Computed values

Calculations on ordered Zn0.5Mg0.5Se (space group Cm, no. 8) (Pm site ordering) with r²SCAN0 (remark: doubtful: it includes the strain energy of another functional's geometry) yield an energy relative to the ordered Pmc21 structure of 5.739 meV per atom. With HSE06 hybrid DFT, we obtain for GaAlNSb (space group Pm, no. 6) (remark: doubtful: it includes the strain energy of another functional's geometry) an energy relative to the ordered Pmc21 structure of 23.33 meV per atom. With GGA-PBEsol, we obtain for ordered CaMgSi0.5Ge0.5 (space group Cm, no. 8) an energy relative to the ordered Pmc21 structure of 0.078 meV per atom. Calculations on Ti2PtSiGe (space group Immm, no. 71) with r²SCAN+SOC (remark: doubtful: it includes the strain energy of another functional's geometry) yield an energy relative to the ordered Pmc21 structure of -3.307 meV per atom. Calculations on SnPbGe2 (space group Pmn21, no. 31) with BEEF-vdW (remark: doubtful: it includes the strain energy of another functional's geometry) yield an energy relative to the ordered Pmc21 structure of 1.083 meV per atom. With mBEEF, we obtain for In2AsSb (space group Cm) (remark: doubtful: it includes the strain energy of another functional's geometry) an energy relative to the ordered Pmc21 structure of 9.936 meV per atom.